- short-circuited W(110)/Hf0.5Zr0.5O2(001)/W(110) capacitor with a polar Pca2_1 film, 8 cation planes thick, ordered alloy, bcc W strained to fit the film, abrupt single-domain model, polarization counted from cubic fluorite, with 1 O added for each outermost cation at its top interface, polarized away from the top interface: RPBE on r2SCAN+rVV10 geometries (remark: not checked against measurements) out-of-plane E-field in the film (negative if depolarizing) 0.3 MV/cm
- initially bare hexagonal La2O3(0001), after adsorbing 11.6 HBr per nm², reaction HBr(g) → HBr(surface, split or whole), 1.20 nm² cell: HSE06//r2SCAN+rVV10 (remark: not checked against measurements; a rebuilt layer, which a real surface needn't reach) average reaction energy from zero to this coverage -2.00 eV, average reaction energy from 7.5 per nm² to this coverage -1.82 eV
- a-In–Ga–Zn–O with cation ratio In:Ga:Zn = 2:1:3, O atom (bonded to 1 In, 1 Ga and 1 Zn; 3.98 Å from the defect) at interstitial H (charge +1; as a hydroxyl; nearest metals Zn at 2.4 Å, In at 2.7 Å, In at 2.7 Å, Zn at 2.9 Å and Zn at 3.0 Å): HSE06 on r2SCAN geometries (remark: such values missed their lab check; a learned potential made the glass) C_Q(¹⁷O) 4.90 MHz
- (001)-oriented silicon with an otherwise bare 2×1 surface and rebonded SB step edges, reaction Br* + H* → HBr(g) (recombinative desorption) at the two atoms of the upper terrace's last dimer (Si-Br and Ge-H), 4.73 nm² supercell: HSE06-D3(BJ)//r2SCAN+rVV10 (remark: not checked against measurements; a structure isn't fully relaxed; the steps were kept buckled, though a level form with spins is lower in some methods) surface reaction energy excluding product desorption 2.37 eV
- otherwise clean Ge(001)-2×1, reaction GeH2* → GeH* + H* (decomposition of an adsorbed fragment; the group's H moves to a surface Ge atom that is bonded to its site) bridging neighbouring atoms of two dimers in one row (Ge and Ge), 2.56 nm² cell: r2SCAN+rVV10 (remark: other bonds change too; the surface rearranged as it relaxed) ZPE correction to Ea -0.05 eV, change in zero-point energy on reaction -0.03 eV
- the reactant complex of the gas-phase protolysis TiCl4 + CH3CH2OH → Ti(CH3CH2O)Cl3 + HCl, singlet: PW6B95-D3(BJ)//ωB97X-D3(BJ) (remark: not checked against measurements) H − H(separated reactants) at 298 K -49.1 kJ/mol
- the reaction Al(CH3CH(CH2)CH3)2* → Al(CH3CH(CH2)CH3)* + CH3CH(CH2)CH3* on Al-terminated NiAl(100): r2SCAN+rVV10//rev-vdW-DF2 (remark: the same calculation in rev-vdW-DF2 missed its lab check; the saddle has no imaginary mode on a rigid slab; the barrier may be too low, as DFT didn't follow the whole path) intrinsic activation energy of the surface step, from the adsorbed reactant 0.22 eV
- monoclinic HfO2 (P21/c), Ca on Hf's site next to N on O's site, charge +3, at a 3-fold site of O, C1 symmetry, local vibrational mode: the 2nd highest of 2: HSE06 at r2SCAN's lattice (remark: its lab check passed, but had no case like this; the structure may be metastable in r2SCAN; may lie within the host's longitudinal optical band) vibrational wavenumber in the harmonic approximation using a cell with 96 sites and a single k point 965 cm-1
- unsupported (001) nanosheet comprising 6 cationic layers of m-ZrO2 (P21/c), with 3 adsorbed H2O per face in a 27 Å² surface unit cell: one-shot HSE06 on r2SCAN+rVV10 orbitals and geometries (remark: the same calculation in r2SCAN+rVV10 missed its lab check) surface formation energy (mean of both faces, relative to the crystal and free H2O at 0 K) -0.2 J/m^2
- rhombohedral barium titanium oxide (R3m, no. 160), substitutional Mn impurity at the Ti site: r²SCAN (remark: this charge state isn't settled) Bader charge of the Mn atom in charge state +3 2.07 e
- tetragonal strontium titanium oxide, substitutional vanadium impurity at the Ti site, charge 0, spin 1/2, about C1 symmetry, nucleus: Ti with 6 O at 1.87 to 2.05 Å, 3.87 Å from the atom with the most spin, mean of 2 alike: PBEsol on HSE06 geometries (remark: hardly checked against measurements for such a metal; some of the distortion may be the host's own) isotropic part of the ⁴⁷Ti hyperfine tensor 2.02 MHz, dipolar hyperfine constant T for ⁴⁷Ti (A∥ = a_iso + 2T) 0.58 MHz
- 4H-SiC (P63mc), Be on Si's site next to Sc on Si's site, 4H polytype, charge -1, on the Si site with 4 C at 1.88 to 1.89 Å, atom: C with 1 Be at 1.77 Å, 2 Si at 1.87 to 1.88 Å and 1 Sc at 2.21 Å, 1.8 Å from the defect: HSE06 ΔSCF on r2SCAN geometries (remark: such values missed their lab check; HSE06 may give another structure) C 1s XPS chemical shift vs. the equivalent site in the defect-free crystal -0.46 eV, C 1s XPS chemical shift vs. the mean of all carbon sites in the defect-free crystal -0.49 eV
- H2 on the (211) surface of iridium precovered with 14.6 fluorine atoms per nm², supercell area of 1.09 nm²: r2SCAN+rVV10//rev-vdW-DF2 (remark: the same calculation in rev-vdW-DF2 missed its lab check on clean surfaces; an adsorbed state may be short-lived; it may split as it lands; the layer has a lower arrangement that the search missed) coverage-induced change in adsorption energy from the clean surface (positive if weaker) 0.01 eV
- ordered GeSe0.75S0.25 (P-1, no. 2), interstitial Li atom, ordered phase of the alloy: DD-RSH-CAM (remark: a lower state may be missing; this method missed its lab check) highest stable charge state 1 e, minimum stable charge state 0.00 e
- RhF6 + CH3CH(CH3)OH → Rh(CH3CH(CH3)O)F5 + HF (protonolysis, gas phase): ωB97X-D3(BJ) r_H–F (new bond in product 2) 0.93 Å, Mayer bond index for the H-F bond formed in the second product 0.97
- a-In–Ga–Zn–O with cation ratio In:Ga:Zn = 4:2:3, In atom (neighbours O at 2.11, 2.12, 2.13, 2.18, 2.19 and 2.36 Å; nearest metal Zn at 3.12 Å; 7.28 Å from the defect) at an O vacancy holding one H (charge 0; as H on metal; the missing O was bonded to 1 In, 1 Ga and 1 Zn; nearest metals Ga at 2.1 Å, Zn at 2.2 Å, In at 2.5 Å, Zn at 3.0 Å and Zn at 3.5 Å): r²SCAN (remark: not checked against measurements; a learned potential made the glass; it may ionize in a larger cell; this method's Ga and In couplings were 30 to 70% too small in two measured radicals; the isotropic part lacks core polarization; this form is never the stable one in HSE06) isotropic hyperfine interaction with the indium-115 nucleus 62.6 MHz, smallest-magnitude principal value of the ¹¹⁵In hyperfine tensor 61.4 MHz, middle eigenvalue of the In-115 hyperfine matrix (ordered by magnitude) 61.4 MHz, principal hyperfine parameter Aii of ¹¹⁵In (largest in magnitude) 65.0 MHz